Computed values

Zn3O(SO4)2 (210) surface in C2/c, No. 15 by r2SCAN+rVV10 => specific surface energy 0.7 J m-2